Calculated properties

the Bethe-Salpeter equation (on r2SCAN's bands) gives trigonal CoNaP2S6 (No. 149) a Bethe-Salpeter binding energy E_b of the first singlet exciton of 0.313 eV, an E(first non-dark singlet) − E(S_1) of 0.000 meV and an exciton singlet–triplet splitting of 335.1 meV. HSE06 predicts that rhombohedral Mg2SbTe4Tl (No. 166) has a calculated band gap E_g of 0.34 eV. r²SCAN gives cubic lithium manganese nitride (LiMn3N) (No. 221) a density of 4.93 g cm⁻³, an E_hull (compound itself excluded from the hull) of 90 meV per atom, a cohesive energy of 3.48 eV per atom and a DOS at the Fermi level of 0.47 per eV per atom. r2SCAN+rVV10 gives cubic strontium tin telluride (Sr3SnTe4) (No. 221) a density of 5.16 g cm⁻³, an E_hull (compound itself excluded from the hull) of 22 meV per atom and a cohesive energy of 3.99 eV per atom. HSE06 gives SrCaTi2O6 (Pbcm) a calculated min. direct gap of 3.92 eV. r2SCAN+rVV10 with independent particles and HSE06's gap predicts that Ba3HfS5 (P4/mmm) has an independent-particle electronic dielectric constant of 5.65, a spread of the absorption onset energy E_onset between polarisations of 1.01 eV, a theoretical maximum solar cell efficiency for a film 500 nm thick of 17.0 % and a linear absorption coefficient at a wavelength of 589 nm of 2.43 per μm. r²SCAN gives tetragonal ordered CaMg0.5Cd0.5 (No. 123) a density of 3.06 g cm⁻³, an E_hull (compound itself excluded from the hull) of 13 meV per atom, a cohesive energy of 1.97 eV per atom and a DOS at the Fermi level of 0.67 per eV per atom. r2SCAN+rVV10 gives trigonal calcium cadmium antimonide (CaCd2Sb2) (No. 164) a heat of formation of -0.58 eV per atom. r2SCAN, from the optical spectrum gives hexagonal indium niobium telluride (InNbTe2) (No. 187) an ω_p,intra of 2.87 eV. r2SCAN+rVV10 gives triclinic GeLi3O5Sc (No. 1) a density of 3.27 g cm⁻³, an E_hull (compound itself excluded from the hull) of 126 meV per atom and a cohesive energy of 5.24 eV per atom. r²SCAN predicts that trigonal Sr2Hg3Pb intermetallic (No. 156) has an average volume per atom of 29.8 A^3/atom. r²SCAN gives orthorhombic Na5Li2Hg intermetallic (No. 51) a calculated band gap E_g of 0.00 eV.